Calculated properties

rhombohedral Li5F3Cl2 [No. 166], pressure: 1.5 GPa; r2SCAN; cell volume per atom: 11 Å³/atom
tetragonal SnPb6Se7 [No. 139], uniaxial strain ∥ [001]: +2%, transverse dimensions constant; LDA (remark: doubtful: the gap is so narrow that the bands may be crossed or inverted); calculated smallest direct gap: 0.132 eV
cubic VO2 [No. 225], pressure: 6 GPa; LAK; calculated band gap Eg: 0.0 eV; vs expt.: VO2 (phase not stated) at ambient pressure: band gap 0.6 eV (insulating phase)
tetragonal RuCaBaO4 [No. 107]; CHGNet 0.3.0 (machine-learned potential); cell volume per atom: 15 Å³/atom
LaMnFe [Imma]; PBE; crystal density: 7.825 g/cm³; mean nearest-neighbour distance: 2.780 Å; length of lattice vector a: 5.217 Å; b: 5.415 Å; c: 7.502 Å; mean Fe-site bond distance (CN = 12): 2.885 Å
trigonal InScBN3 [No. 156]; PBEsol; crystal density: 6.061 g/cm³; mean nearest-neighbour distance: 2.088 Å; length of lattice vector a: 3.026 Å; c: 7.344 Å; mean B-site bond distance (CN = 6): 1.979 Å
fcc Li; LDA; DOS near EF (about ±0.2 eV): 0.500 states/eV per atom; average vF: 7.741 10⁵ m/s; G_VRH: 5.96 GPa; VRH-averaged elastic modulus E: 15.78 GPa; elastic constant C11: 17.61 GPa; elastic constant C12: 13.64 GPa; vs expt.: Li (phase not stated): Young's modulus 11.47 GPa (83 K); Li (β (bcc, A2), Im-3m): shear modulus 4.2 GPa
trigonal CoWSi [No. 151]; PBE; DOS near EF (about ±0.2 eV): 0.758 states/eV per atom